{"compound": "amorphous InGaZnO4 of low density (5.53 g/cm³)", "system": "In atom (bonded to 5 O; 3.81 Å from the defect) at an O vacancy holding one H (charge +1; as H on metal; the missing O was bonded to 3 Ga and 1 Zn; nearest metals Ga at 2.1 Å, Zn at 2.2 Å, Ga at 2.4 Å, Ga at 2.5 Å and Ga at 3.1 Å)", "method": "LAK on r²SCAN geometries", "remark": "such values missed their lab check, which had only other elements; a learned potential made the glass; the structure isn't a minimum in HSE06", "indium-115 quadrupolar coupling C_Q [MHz]": 116}